DFT results

Calculations on CH on N-precovered Ir(111) (5.8 N/nm²) (1.03 nm² cell) with RPBE//rev-vdW-DF2 (remark: the same calculation in rev-vdW-DF2 missed its lab check on clean surfaces) yield a formation energy ΔE_f with respect to gaseous CH4 and H2 of 1.57 eV and a weakening of adsorption relative to the clean surface (positive if weaker) of 0.75 eV.
Calculations on interstitial Si near the interface of HfO2/SiO2 on Si(001) (1.3 Å into the amorphous HfO2 from interface 2, the first interface of SiO2 with HfO2, bonded to 1 Hf + 3 O at charge +2, bonded to 3 O + 1 Si at charge 0) with HISS (remark: one site in one model; shallow levels aren't counted; includes a wider rearrangement of the stack; its depth differs with its charge) yield an equilibrium trap charge state with E_F at E_v of Si of 2 e and a stable charge q with the Fermi energy at the bottom of the Si conduction band of 1 e.